First-principles data

[HSE06 ΔSCF on r2SCAN geometries] a-InGaZnO4 cooled at a rate of 3 × 10¹² K/s, In atom (neighbours O at 2.08, 2.08, 2.10, 2.17 and 2.24 Å; nearest metal Zn at 2.89 Å), defect-free, quenched sample 1 (remark: not checked against measurements; a learned potential made the glass): In 3d XPS binding energy shift vs. the mean over In atoms in the defect-free film = 0.24 eV